{"formula": "gas-phase ion-pair formation e⁻ + InH3(NHMe2) → InH3⁻ + HNMe2⁺ + e⁻", "xc": "r2SCAN-D4//ωB97X-D3(BJ)", "remark": "not checked against measurements", "thermodynamic threshold (T = 0 K) [eV]": 8.20}
{"formula": "gas-phase reaction e + ZrCl4(OH2) → H2O⁺ + ZrCl4 + 2e", "xc": "B2GP-PLYP-D3(BJ)//ωB97X-D3(BJ)", "remark": "not checked against measurements", "thermodynamic threshold (T = 0 K) [eV]": 13.10}
{"formula": "reaction ZrF(OH)(g) + e⁻ → Zr(OH)⁺(g) + F(g) + 2e⁻", "xc": "B2GP-PLYP-D3(BJ)//ωB97X-D3(BJ)", "remark": "not checked against measurements; a ground state's spin is unsure", "thermodynamic threshold (T = 0 K) [eV]": 12.81}
{"formula": "gas-phase dissociative electron attachment e⁻ + SiMe2(NHSiMe3) → SiMe2⁻ + NHSiMe3", "xc": "ωB97M-V//ωB97X-D3(BJ)", "remark": "not checked against measurements", "thermodynamic threshold (T = 0 K) [eV]": 3.27}
{"formula": "reaction YOF(g) + e⁻ → YF⁺(g) + O(g) + 2e⁻", "xc": "CCSD(T)//ωB97X-D3(BJ)", "remark": "not checked against measurements", "thermodynamic threshold (T = 0 K) [eV]": 12.73}
{"formula": "gas-phase ion-pair formation e⁻ + GaMe2(Me-amd) → GaMe2⁺ + Me-amd⁻ + e⁻", "case": "Me-amd: N,N'-dimethylacetamidinato", "xc": "PBE0-D3(BJ)//ωB97X-D3(BJ)", "remark": "not checked against measurements", "thermodynamic threshold (T = 0 K) [eV]": 8.38}
{"formula": "gas-phase dissociative electron attachment e⁻ + SiMe(SiH3) → Si(SiH3)⁻ + CH3", "xc": "PBE0-D3(BJ)//ωB97X-D3(BJ)", "remark": "not checked against measurements", "thermodynamic threshold (T = 0 K) [eV]": 1.13}
{"formula": "the gas-phase dissociative ionization e⁻ + HN3 → NNN⁺ + H + 2 e⁻", "case": "parent molecule: hydrazoic acid", "xc": "PBE0-D3(BJ)//ωB97X-D3(BJ)", "thermodynamic threshold (T = 0 K) [eV]": 14.67}